First-principles data

Calculations on Ta2LiNaO6 [R32] with DFT-LDA yield a theoretical smallest direct gap of 2.997 eV.